With harmonic transition-state theory on optB88-vdW//rev-vdW-DF2, we obtain for MoO₂Cl₂(a) → MoO₂Cl(a) + Cl(a) on the Mo(110) surface with a preadsorbed silicon density of 10.7 atoms/nm² (lateral cell area: 1.12 nm²) (remark: the same calculation in rev-vdW-DF2 missed its lab check on clean surfaces' barriers; may be too fast, as any rise to the separated fragments isn't counted) a log10 of the reaction probability per collision from the gas (300 °C) of 0.0.
Calculations on the reaction O3* → O2* + O* on Rh(111) precovered with 9.9 O per nm² (1.01 nm² cell) with harmonic transition-state theory on rev-vdW-DF2 (remark: this method missed its lab check on clean surfaces' barriers; the saddle has no imaginary mode on a rigid slab; the layer rearranges into a higher form than its reference, and a lower one may exist; the search may have missed a lower arrangement of the layer) yield a log10 of the reaction probability per collision from the gas (300 °C, if the layer doesn't block it) of 0.0.
With harmonic transition-state theory on RPBE//rev-vdW-DF2, we obtain for the reaction Ru(EtCp)(dmpd)* → Ru(cyclo[C(CHCH3)CHCHCHCH])(dmpd)* + H* on Ru(0001) precovered with 7.5 NH per nm² (1.59 nm² cell, dmpd: 2,4-dimethylpentadienyl) (remark: any barrier to entering the layer is left out; may be too fast, as any rise to the separated fragments isn't counted) a log10 of the reaction probability per collision from the gas (300 °C, if the layer doesn't block it) of -23.9.